Computed values

Compound & Symmetry & System & Theory & Remark & Result \\
\hline
iridium silicide IrSi & Pnma & native iridium interstitial & r²SCAN & this method missed its lab check on diffusion in compounds; the perfect crystal would probably distort at 0 K; a lower path may exist; the crystal distorts easily, so it may depend on the cell; may not be converged with the cell's size & diffusion activation energy Q along the a axis, defect formation plus migration, stoichiometric composition at 300 °C 4.16 eV; c-axis diffusion activation energy Q, E$_f$ + E$_m$, stoichiometric composition at 300 °C 4.16 eV \\
titanium vacancy on the (001)-oriented surface of C49-structured TiSi$_2$ terminated by both Si and Ti atoms & - & bulk-terminated surface & RPBE & the same calculation in r2SCAN missed its lab check on pure metals' adatoms; a lower path may exist; a lower form of the defect may exist; may not be converged with the cell's size; uses lower magnetic states in which it wasn't relaxed; this ideal face wouldn't be stable in equilibrium & diffusion activation energy parallel to [100], including the defect formation energy, for the stoichiometric crystal at 300 °C 2.75 eV \\
the Si vacancy on Si-terminated fluorite NiSi2(111) & - & ideal cut, lowest-energy termination & RPBE & the same calculation in r2SCAN missed its lab check on pure metals' adatoms; which defect holds an off-stoichiometry is unsure; this ideal face wouldn't be stable in equilibrium & activation energy for diffusion (formation + migration), stoichiometric crystal at 300 °C 1.62 eV \\
ruthenium silicide Ru$_2$Si & Pnma & native silicon interstitial & r²SCAN & this method missed its lab check on diffusion in compounds; a lower path may exist & c-axis diffusion activation energy Q, E$_f$ + E$_m$, stoichiometric composition at 300 °C 3.90 eV \\
IrAl intermetallic & Pm-3m & native iridium interstitial & PBEsol & the same calculation in r2SCAN missed its lab check on diffusion in compounds; pairs of vacancies form at almost no cost in this crystal & activation energy for diffusion (formation + migration), stoichiometric crystal at 300 °C 8.28 eV \\